DFT results

compound  space group  case  theory  remark  result
In4As3P  P-43m  Mg on In's site, in the growth that favours it most  r²SCAN+rVV10 with HSE06 band edges  -  formation energy (charge 0, Fermi level at VBM) 0.96 eV; formation energy (charge -1, Fermi level at VBM) 0.99 eV
tetragonal SiS2  I-42d  fluorine substituting for sulfur, Δμ at the growth limit of lowest defect ΔH_f  r²SCAN with HSE06 band edges  -  formation energy (charge +1, Fermi level at VBM) -0.39 eV; formation energy (charge 0, Fermi level at VBM) 1.65 eV; formation energy (charge -1, Fermi level at VBM) 4.65 eV; formation energy (charge -2, Fermi level at VBM) 8.89 eV; formation energy (charge -3, Fermi level at VBM) 13.35 eV
tetragonal Al4C2SeS  I-4  nitrogen substituting for selenium, Δμ at the growth limit of lowest defect ΔH_f  r²SCAN with HSE06 band edges  further charges may be stable  formation energy (charge 0, Fermi level at VBM) 3.28 eV; formation energy (charge -1, Fermi level at VBM) 3.70 eV
monoclinic SrSeO3  P21/c  lanthanum substituting for strontium, Δμ at the growth limit of lowest defect ΔH_f  r²SCAN+rVV10 with HSE06 band edges  -  formation energy (charge +1, Fermi level at VBM) -1.89 eV; formation energy (charge 0, Fermi level at VBM) 2.30 eV; formation energy (charge -1, Fermi level at VBM) 5.40 eV; formation energy (charge -2, Fermi level at VBM) 9.82 eV; formation energy (charge -3, Fermi level at VBM) 13.57 eV